compound, space group, method, intermediate plasma frequency ωp normalized to the smallest ωp
Br1 Cs2 Nb3 Sn5, "R-3m, rhombohedral", r2SCAN, 13.3